Simulation summary

the reaction Hf(N(CH3)2)Cp(NH)* → Hf(N(CH3)2)(Cp)* + NH* on Hf/N-terminated HfN(100)
functional: harmonic transition-state theory on optB88-vdW//rev-vdW-DF2
remark: the same calculation in rev-vdW-DF2 missed its lab check on barriers
log10 of the forward rate constant in s⁻¹ at 200 °C: -8.4
log10 of the forward rate constant in s⁻¹ at 300 °C: -4.6
log10 of the forward rate constant in s⁻¹ at 400 °C: -2.0
log10(k_rev/s⁻¹) at 300 °C, per site at unit coverages: 8.4

clean Al(111), Si atom (bonded to 2 N and 2 C) of intact adsorbed SiMe2(NMe2)2, at a coverage of 0.91/nm²
functional: RPBE ΔSCF on r²SCAN+rVV10 geometries
remark: its lab check passed, but had no case like this; the hole is probably overscreened in this small cell
Si 2p3/2 core-level binding energy relative to E_F (calibrated against one experimental peak): 102.17 eV

amorphous 2:3:1 indium-gallium-zinc oxide, O atom (bonded to 1 In and 2 Ga; 3.79 Å from the defect) at interstitial H (charge -1; as H on metal; nearest metals Ga at 1.5 Å, Ga at 2.5 Å, Ga at 2.7 Å, In at 2.9 Å and In at 3.2 Å)
functional: LAK on r²SCAN geometries
remark: such values missed their lab check; a learned potential made the glass; usually not the lowest form at this charge
¹⁷O QCC (C_Q): 5.88 MHz

gas-phase reaction WO(CH3O)3Cl + CH3OH → WO(CH3O)4 + HCl
functional: transition-state theory with Eckart tunneling on PBE0-D3(BJ)//ωB97X-D3(BJ)
remark: the same calculation in ωB97M-V missed its lab check on rates
base-10 logarithm of the limiting high-pressure rate constant k_∞ in cm³ molecule⁻¹ s⁻¹ at 100 °C: -15.5
base-10 logarithm of the limiting high-pressure rate constant k_∞ in cm³ molecule⁻¹ s⁻¹ at 200 °C: -15.3
base-10 logarithm of the limiting high-pressure rate constant k_∞ in cm³ molecule⁻¹ s⁻¹ at 300 °C: -15.2
base-10 logarithm of the limiting high-pressure rate constant k_∞ in cm³ molecule⁻¹ s⁻¹ at 400 °C: -15.2

ordered Hf0.5Zr0.5O2 (Pc), V_Hf–W_Hf center, ferroelectric orthorhombic phase with alternating (001) planes of Hf and Zr, q = -3, S = 1/2, near-C1 symmetry
functional: hybrid DFT (HSE06)
total net spin on hafnium atoms: 0.01 electrons
total net spin on oxygen atoms: 0.22 electrons
total net spin on tungsten atoms: 0.74 electrons
total net spin on zirconium atoms: 0.04 electrons

Si vacancy near the Al2O3/Si(001) interface, 8.6 Å into the Si from interface 2, the lower (001) face of Si against Al2O3, at a site bonded to 4 Si, Fermi level at the VBM of Si, against Si
functional: HISS
remark: one site in one model; a broken-symmetry spin state; not checked against measurements
formation energy of the defect with charge q = 0: 4.61 eV

SiO2/Si(111), O atom (bonded to 2 Si at 1.63 to 1.66 Å with an angle of 137°; 3.3 Å from the defect's centre; 0.8 Å into the amorphous SiO2 from the interface) at interstitial H (charge 0; spin moment 1 μB; 2.0 Å into the amorphous SiO2 from the interface) in a stack
functional: HSE06 ΔSCF
remark: atoms' shifts narrowly missed their lab check; one small model of the interface; the mean of any spin-split line; a bond of the stack has broken
defect-induced shift in the O 1s binding energy of the same atom: 0.01 eV

hexagonal hafnium diboride (P6/mmm), Co diffusing by the vacancy mechanism, on the Hf sublattice, in a pair with one Hf vacancy
functional: optB86b-vdW on r²SCAN geometries
remark: not checked against measurements; may not be converged with the cell's size
E_b(solute–vacancy), with E_b > 0 for attraction: -0.03 eV

amorphous Ga-Zn oxide (Ga:Zn = 1:5), Zn atom (neighbours O at 1.79, 1.82 and 2.11 Å; nearest metal Zn at 3.02 Å; 2.32 Å from the defect) at an O vacancy (charge +2; the missing O was bonded to 5 Zn; nearest metals Zn at 2.3 Å, Zn at 2.3 Å, Zn at 2.4 Å, Zn at 2.6 Å and Zn at 2.7 Å)
functional: r²SCAN ΔSCF
remark: not checked against measurements; a learned potential made the glass; includes a lasting rearrangement of the glass; without the cell's charged background, about 0.2 eV higher per unit of positive charge
Zn 2p XPS binding energy shift vs. the mean over Zn atoms in the defect-free film: 0.95 eV

reaction of HF with SiH2(GeH3)–GeH3 (model compound for SiGe) that cleaves the Si–Ge linkage in aqueous solution, no further explicit solvent waters, etchant at 1 M, direct pathway, no adduct
functional: r²SCAN-D4/SMD//B3LYP-D4
remark: this method missed its lab check; the change with temperature is unreliable; ωB97M-V's barriers for Ge and SiGe are far above those from measured etch rates
log10(k_Eyring/s⁻¹) per bond at 80 °C with 1 mol/L etchant: -13.7

bare Mo(110), surface Mo atom (bonded to 10 Mo, and to O of the adsorbate; 0.2 Å above the adsorbate-free surface's top heavy atom; one of 3 alike) beside intact adsorbed Hf(OtBu)4, coverage 0.65 per nm²
functional: r²SCAN ΔSCF on r²SCAN+rVV10 geometries
remark: its lab check passed, but had no case like this
Mo 3d5/2 core-level binding energy relative to E_F (calibrated against one experimental peak): 227.95 eV
ΔBE(Mo 3d5/2) vs. the substrate peak: 0.06 eV
Mo 3d5/2 BE shift from the substrate line (initial-state part only): 0.23 eV
ΔBE_final(Mo 3d5/2) vs. substrate peak: -0.17 eV

otherwise H-covered Ge(111), reaction Cl* + H* → HCl(g) (recombinative desorption) at two neighbouring top atoms (Ge-Cl and Sn-H), 1.25 nm² cell
functional: HSE06-D3(BJ)//r²SCAN+rVV10
remark: r2SCAN+rVV10 missed its lab check on barriers; no saddle was found
activation energy: 2.01 eV